Simulation summary

HSE06 run on ordered Ga2Se2Te0.5S0.5 [Imm2, no. 44], 1/1 SL finished: atomic volume = 28.7 Å³ per atom
PBEsol run on YNiPtB2C [Cmmm, no. 65], 2/2 SL finished: atomic volume = 11.6 Å³ per atom
HSE06 run on AgCO3 [R-3c, no. 167] (remark: doubtful: it includes the strain energy of another functional's geometry) finished: E_form = -0.74 eV/atom
rSCAN run on MgMnSe2 [P4/mmm], 1 + 1 superlattice (remark: not the ground state) finished: largest local magnetic moment (spin contribution) = 4.489 μB
WC run on Al6N3P2As [Pm, no. 6] finished: density of electronic states g(E) within roughly 0.4 eV on either side of the Fermi level = 0.048 states/eV per atom
PET-MAD-S 1.6 (machine-learned potential) run on SrCaAgMg [P-1, no. 2], 2/2 SL (remark: doubtful: it relaxed to a cell whose proportions differ from the given one's by over 8%) finished: modulus of rigidity (Hill average) = 10.38 GPa, modulus of elasticity (Hill average) = 27.41 GPa, Poisson's ratio (Voigt–Reuss–Hill average) = 0.321, polycrystalline P-wave velocity = 3.455 km/s, shear sound speed (polycrystalline) = 1.776 km/s, Debye temperature from elastic constants = 185.0 K
revPBE0 run on LiSeAsS [Pm, no. 6] finished: 50th-percentile optical transition energy = 2.153 eV
PBEsol run on YScTa2Ir4Sb4 [P21], 2 + 2 superlattice (remark: doubtful: the result may have an error that comes from the set-up or the analysis) finished: harmonic mean of the directional hole effective masses = 0.712 m0
MACE-MPA-0 (machine-learned potential) run on FeNi4 [I4/m, no. 87] finished: modulus of rigidity (Hill average) = 93.98 GPa, modulus of elasticity (Hill average) = 244.1 GPa, C11 = 304.4 GPa, C12 = 135.9 GPa, C13 = 167.0 GPa, C33 = 268.7 GPa
optPBE-vdW run on SnZnTe2 [P6_3mc, no. 186] finished: E_form = -0.27 eV/atom
LDA+U run on PrNi2In [Pmma] finished: net magnetization = 0.52 Bohr magnetons per atom
r2SCAN run on MgMnMo2O8 [P2], 1 + 1 superlattice finished: CBM effective mass = 1.43 m0
PBEsol run on AgCuAl2Se2Te2 [C2, no. 5] finished: atomic volume = 25.4 Å³ per atom
PBEsol run on Ag2AlGaO4 [R-3m], 1 + 1 superlattice finished: CBM effective mass = 0.40 m0
HSE06 run on Au3InSb2 [I4/mmm, no. 139] (remark: doubtful: it includes the strain energy of another functional's geometry) finished: E_form = -0.06 eV/atom
r2SCAN run on Hf3Ru2Ir [P4/mmm, no. 123] finished: E_form = -0.89 eV/atom